Computed values

At the HISS level, Al2La2Se [#12] shows a DOS within ~0.4 eV of E_F of 0.305 states/eV per atom.
According to PBEsol, InB3N4 [#8] has an isotropic shear modulus μ (Hill approximation) of 121.0 GPa, a modulus of elasticity (Hill average) of 306.9 GPa, a Voigt-Reuss-Hill Poisson ratio ν_VRH of 0.269, an isotropic aggregate V_P of 8.822 km s⁻¹ and a transverse elastic wave velocity in the polycrystal of 4.963 km s⁻¹.
At the PBEsol level, Al2Ga3As2Sb3 [#160] shows a Debye temperature from elastic constants of 293.9 K.
At the PBEsol level, Zn4Mg2S2TeSe3 [#5] shows a mean electronic dielectric constant ε_∞ of 6.377 and a long-wavelength refractive index n_∞ averaged over polarisation directions of 2.525.
At the PBEsol+SOC level, anti-Ruddlesden-Popper Sr4Sb2O shows a harmonic mean of the directional hole effective masses of 0.235 m_0.
According to MS2, Au2Cs4HCl [#10] (remark: doubtful: it includes the strain energy of another functional's geometry) has an E_form of -0.61 eV atom⁻¹.
According to PET-OMat-S (machine-learned potential), AlInLi2SeS3 [#1] has an average volume per atom of 22.5 Å3/atom.
At the rev-vdW-DF2 level, HfTiO4 (hafnium titanate) [#109] (under uniaxial strain of +1.2% in the [001] direction) shows a calculated E_g (direct) of 2.418 eV.
At the DD-r2SCANH level, half-Heusler CaLiP shows a calculated E_g (direct) of 3.330 eV.
According to r2SCAN, LaAcCs2S4 [#10] has an E_form of -2.20 eV atom⁻¹.
According to PBE0, MgPb2ZnTe4 [R3m] has a calculated E_g (direct) of 2.212 eV.
At the PBE0 level, Ba3Zn3AsP2H3 [R3] shows a calculated VBM–CBM gap of 2.73 eV.
At the HSE06+D3(BJ) level, AlGa2Te3 [#12] (under uniaxial strain of -2.4% in the [010] direction) shows a calculated E_g (direct) of 2.162 eV.
At the rev-vdW-DF2 level, PtNiCoSc3 [#139] (remark: doubtful: it includes the strain energy of another functional's geometry) shows a mixing energy relative to Sc3CoNi2 and Sc3CoPt2 in the P4/mmm structure of -10.48 meV/atom.
At the Stillinger-Weber (force field) level, CdZn2S3 [Imm2] shows an average volume per atom of 21.3 Å3/atom.
According to r2SCAN+rVV10, HPbSeCl [#12] (under biaxial strain of +1.5% in the (001) plane) has a largest Pb–ligand distance in the first coordination shell of 2.914 Å and a perpendicular strain ε_⊥ along the (001) normal of -2.557 %.